DFT results

compound & symmetry & method & remark & formation energy from the elements [eV per atom] \\
\hline
cubic Hf1 Ir1 Y1 Zn1 & F-43m & PBEsol+SOC & - & -0.51 \\
orthorhombic Au2 Hf1 Rb2 S4 & C222 & TPSS & doubtful: it includes the strain energy of another functional's geometry & -0.93 \\
monoclinic Br3 Cl3 Cs2 Te1 & Cm & MACE-MPA-0 (machine-learned potential) & - & -1.37 \\
hexagonal C2 Nb1 Ti1 & P-6m2 & r²SCAN+SOC & - & -0.72 \\
hexagonal Mn3 Pb1 & P6₃/mmc & rev-vdW-DF2 & doubtful: it includes the strain energy of another functional's geometry & 0.60 \\
cubic V1 Zn7 & Fm-3m & PET-OMat-S (machine-learned potential) & - & 0.00 \\
monoclinic S1 Sb4 Se1 Te4 & P2/m & rVV10 & - & -0.20 \\
Sr3Zn4 & Immm & PET-OMAD-S (machine-learned potential) & - & -0.18 \\